Simulation summary

Q: What does r2SCAN give for tetragonal barium hafnium oxide (Ba4Hf3O10) in I4/mmm?
A: The average QTAIM atomic volume of Ba is 23.1 Å^3, the average QTAIM atomic volume of Hf is 9.8 Å^3 and the average QTAIM atomic volume of O is 14.1 Å^3.

Q: What does r2SCAN give for tetragonal La-Ir-Pd-Zn compound La2IrPdZn in P4/nmm?
A: The average QTAIM atomic volume of La is 23.0 Å^3, the average QTAIM atomic volume of Ir is 31.9 Å^3, the average QTAIM atomic volume of Pd is 26.8 Å^3 and the average QTAIM atomic volume of Zn is 15.4 Å^3.

Q: What does r2SCAN give for cubic V-Co-Ru-Al compound VCoRuAl in F-43m?
A: The average QTAIM atomic volume of V is 9.3 Å^3, the average QTAIM atomic volume of Co is 14.2 Å^3, the average QTAIM atomic volume of Ru is 21.3 Å^3 and the average QTAIM atomic volume of Al is 5.4 Å^3.

Task: estimate the r2SCAN+rVV10 result for orthorhombic cesium potassium tin chloride (CsK2Sn2Cl7) in Imm2.
Answer: average QTAIM atomic volume of Cs 42.5 Å^3, average QTAIM atomic volume of K 20.2 Å^3, average QTAIM atomic volume of Sn 24.5 Å^3 and average QTAIM atomic volume of Cl 35.7 Å^3

Task: estimate the r2SCAN result for LiHoGe in P-62m.
Answer: average QTAIM atomic volume of Li 3.6 Å^3, average QTAIM atomic volume of Ho 18.6 Å^3 and average QTAIM atomic volume of Ge 37.7 Å^3

Task: estimate the r2SCAN result for orthorhombic Ba-Sr-Ni compound Ba5Sr3Ni2 in Ibam.
Answer: average QTAIM atomic volume of Ba 52.1 Å^3, average QTAIM atomic volume of Sr 50.6 Å^3 and average QTAIM atomic volume of Ni 41.5 Å^3

Task: estimate the r2SCAN result for monoclinic Sr-Ni-Ir compound Sr3Ni4Ir2 in C2/m.
Answer: average QTAIM atomic volume of Sr 19.1 Å^3, average QTAIM atomic volume of Ni 17.0 Å^3 and average QTAIM atomic volume of Ir 27.5 Å^3

Q: What does r2SCAN give for monoclinic chromium titanium vanadium selenide (CrTiVSe4) in Cm?
A: The average QTAIM atomic volume of Cr is 10.8 Å^3, the average QTAIM atomic volume of Ti is 10.3 Å^3, the average QTAIM atomic volume of V is 11.5 Å^3 and the average QTAIM atomic volume of Se is 26.7 Å^3.

Task: estimate the r2SCAN result for rhombohedral RbK3N4O12 in R32.
Answer: average QTAIM atomic volume of Rb 27.6 Å^3, average QTAIM atomic volume of K 20.9 Å^3, average QTAIM atomic volume of N 6.1 Å^3 and average QTAIM atomic volume of O 18.2 Å^3

Q: What does r2SCAN give for monoclinic Rh-Pt-Cu compound RhPtCu2 in C2/m?
A: The average QTAIM atomic volume of Rh is 14.4 Å^3, the average QTAIM atomic volume of Pt is 16.6 Å^3 and the average QTAIM atomic volume of Cu is 10.9 Å^3.

Task: estimate the r2SCAN result for orthorhombic europium germanide (Eu3Ge5) in Cmcm.
Answer: average QTAIM atomic volume of Eu 20.5 Å^3 and average QTAIM atomic volume of Ge 25.0 Å^3

Task: estimate the r2SCAN+rVV10 result for tetragonal rubidium beryllium chloride (Rb3BeCl5) in I4/mcm.
Answer: average QTAIM atomic volume of Rb 27.1 Å^3, average QTAIM atomic volume of Be 1.8 Å^3 and average QTAIM atomic volume of Cl 33.4 Å^3

Task: estimate the r2SCAN result for Sc4HfCu5 in P4/mmm.
Answer: average QTAIM atomic volume of Sc 11.6 Å^3, average QTAIM atomic volume of Hf 15.3 Å^3 and average QTAIM atomic volume of Cu 21.5 Å^3

Q: What does r2SCAN give for tetragonal lanthanum nickel silicide (LaNi2Si3) in I4/mmm?
A: The average QTAIM atomic volume of La is 19.6 Å^3, the average QTAIM atomic volume of Ni is 14.4 Å^3 and the average QTAIM atomic volume of Si is 16.5 Å^3.

Q: What does r2SCAN give for La6BiO12 in R-3?
A: The average QTAIM atomic volume of La is 18.9 Å^3, the average QTAIM atomic volume of Bi is 13.4 Å^3 and the average QTAIM atomic volume of O is 15.6 Å^3.

Q: What does r2SCAN+rVV10 give for orthorhombic cesium mercury telluride (CsHgTe2) in Cccm?
A: The average QTAIM atomic volume of Cs is 40.5 Å^3, the average QTAIM atomic volume of Hg is 27.4 Å^3 and the average QTAIM atomic volume of Te is 48.1 Å^3.

Task: estimate the r2SCAN result for orthorhombic La-Pt-Bi compound LaPt10Bi in Pmmm.
Answer: average QTAIM atomic volume of La 19.8 Å^3, average QTAIM atomic volume of Pt 18.1 Å^3 and average QTAIM atomic volume of Bi 21.5 Å^3

Q: What does r2SCAN give for Mg3Co7B2 in R-3m?
A: The average QTAIM atomic volume of Mg is 5.7 Å^3, the average QTAIM atomic volume of Co is 15.4 Å^3 and the average QTAIM atomic volume of B is 8.9 Å^3.

Q: What does r2SCAN+rVV10 give for triclinic C13H3BBr6F2N2S in P-1?
A: The average QTAIM atomic volume of F is 15.7 Å^3.

Q: What does r2SCAN give for rhombohedral thallium chromium sulfide (TlCrS2) in R3m?
A: The average QTAIM atomic volume of Tl is 26.4 Å^3, the average QTAIM atomic volume of Cr is 9.9 Å^3 and the average QTAIM atomic volume of S is 23.3 Å^3.

Task: estimate the r2SCAN result for tetragonal Fe-Ru-Ga compound FeRu4Ga3 in I4/mmm.
Answer: average QTAIM atomic volume of Fe 10.0 Å^3, average QTAIM atomic volume of Ru 16.0 Å^3 and average QTAIM atomic volume of Ga 10.8 Å^3

Task: estimate the r2SCAN result for monoclinic Pd-Pt-Ag compound Pd4Pt3Ag2 in C2/m.
Answer: average QTAIM atomic volume of Pd 14.7 Å^3, average QTAIM atomic volume of Pt 17.2 Å^3 and average QTAIM atomic volume of Ag 14.4 Å^3

Task: estimate the r2SCAN result for tetragonal barium silver chromium sulfide (BaAg2CrS4) in I-42m.
Answer: average QTAIM atomic volume of Ag 21.7 Å^3, average QTAIM atomic volume of Ba 26.3 Å^3, average QTAIM atomic volume of Cr 10.5 Å^3 and average QTAIM atomic volume of S 26.6 Å^3

Q: What does r2SCAN give for tetragonal Sc-Mg-Rh compound ScMg2Rh in I4/mmm?
A: The average QTAIM atomic volume of Sc is 12.7 Å^3, the average QTAIM atomic volume of Mg is 15.7 Å^3 and the average QTAIM atomic volume of Rh is 33.1 Å^3.

Q: What does r2SCAN give for K2BeS2 in Ibam?
A: The average QTAIM atomic volume of K is 21.5 Å^3, the average QTAIM atomic volume of Be is 2.1 Å^3 and the average QTAIM atomic volume of S is 36.2 Å^3.

Q: What does r2SCAN+rVV10 give for monoclinic potassium actinium plutonium sulfide (K3Ac2PuS6) in C2/m?
A: The average QTAIM atomic volume of K is 21.6 Å^3, the average QTAIM atomic volume of Ac is 25.0 Å^3, the average QTAIM atomic volume of Pu is 21.2 Å^3 and the average QTAIM atomic volume of S is 36.2 Å^3.

Q: What does r2SCAN+rVV10 give for triclinic C22H24O4S2 in P-1?
A: The average QTAIM atomic volume of C is 9.7 Å^3, the average QTAIM atomic volume of H is 6.4 Å^3, the average QTAIM atomic volume of O is 16.9 Å^3 and the average QTAIM atomic volume of S is 25.0 Å^3.

Q: What does r2SCAN give for tetragonal SrBaCl2F2 in P4mm?
A: The average QTAIM atomic volume of Ba is 23.4 Å^3, the average QTAIM atomic volume of Sr is 17.6 Å^3, the average QTAIM atomic volume of Cl is 30.3 Å^3 and the average QTAIM atomic volume of F is 14.0 Å^3.

Q: What does r2SCAN give for triclinic Cs2Al2O9As2 in P-1?
A: The average QTAIM atomic volume of Cs is 37.5 Å^3, the average QTAIM atomic volume of Al is 3.5 Å^3, the average QTAIM atomic volume of As is 7.7 Å^3 and the average QTAIM atomic volume of O is 18.6 Å^3.

Task: estimate the r2SCAN result for Pd7InSn2 in I4/mmm.
Answer: average QTAIM atomic volume of Pd 18.5 Å^3, average QTAIM atomic volume of In 14.8 Å^3 and average QTAIM atomic volume of Sn 17.2 Å^3

Task: estimate the r2SCAN+U result for orthorhombic Fe2Cu4Y2Sr4O15 in Fmmm.
Answer: average QTAIM atomic volume of Sr 16.2 Å^3, average QTAIM atomic volume of Y 11.8 Å^3, average QTAIM atomic volume of Cu 9.3 Å^3, average QTAIM atomic volume of Fe 8.3 Å^3 and average QTAIM atomic volume of O 12.5 Å^3

Q: What does r2SCAN give for monoclinic Ni-Pd-Sn compound NiPd2Sn6 in P21/c?
A: The average QTAIM atomic volume of Ni is 14.4 Å^3, the average QTAIM atomic volume of Pd is 20.4 Å^3 and the average QTAIM atomic volume of Sn is 22.7 Å^3.